Calculated properties

crystal & space group & system & functional & remark & result \\
\hline
HfZrO$_4$ & Pc & Sc$_{\mathrm{Hf}}$, chemically ordered alloy & hybrid DFT (HSE06) & - & acceptor ionization energy (-1/0) 0.72 eV; (-1/0) acceptor level below the conduction band 4.87 eV \\
BeSnP2 & I-42d & Li on Be's site & r2SCAN with HSE06 band edges & - & acceptor ionization energy (-1/0) 0.04 eV; (-1/0) acceptor level below the conduction band 1.60 eV \\
Cu2B2SeS3 & C2 & S vacancy, site 4c at 0.25 0.77 0.31 & r2SCAN with HSE06 band edges & further charges may be stable & (0/+2) transition level above the valence band 0.46 eV; (0/+2) transition level below the conduction band 2.11 eV; acceptor ionization energy (-1/0) 1.59 eV; (-1/0) acceptor level below the conduction band 0.98 eV; (-2/-1) double acceptor level above the valence band 1.94 eV; (-2/-1) double acceptor level below the conduction band 0.63 eV \\
Ag$_2$HgSnSe$_3$S & Cm & V$_{\mathrm{Se}}$, 2a position with (x, y, z) = (0.65, 0, 0.22) & r2SCAN+rVV10 with HSE06 band edges & further charges may be stable & (0/+2) transition level above the valence band 0.20 eV; (0/+2) transition level below the conduction band 0.40 eV \\
Sr2TbAlSe5 & Cmc21 & Se vacancy, site 4a at 0 0.5 0.91 & r2SCAN+rVV10 with HSE06 band edges & further charges may be stable; 4f levels left out & (+1/+2) double donor level above the valence band 1.24 eV; (+1/+2) double donor level below the conduction band 1.22 eV; (0/+1) donor level above the valence band 1.29 eV; donor ionization energy (0/+1) 1.17 eV \\
KCa4(BO3)3 & Ama2 & interstitial O & hybrid DFT (HSE06) & further charges may be stable & (-2/0) transition level above the valence band 2.49 eV; (-2/0) transition level below the conduction band 4.00 eV \\
ZnIn$_2$Te$_3$Se & P1 & V$_{\mathrm{Te}}$, 1a position with (x, y, z) = (0.64, 0.14, 0.26) & r2SCAN+rVV10 with HSE06 band edges & - & (0/+2) transition level above the valence band 0.19 eV; (0/+2) transition level below the conduction band 1.45 eV; (-2/0) transition level above the valence band 1.42 eV; (-2/0) transition level below the conduction band 0.22 eV \\
YSc2N3 & P-3m1 & S on N's site, site 1b at 0 0 0.5 & r2SCAN with HSE06 band edges & - & (0/+1) donor level above the valence band 0.91 eV; donor ionization energy (0/+1) 0.00 eV \\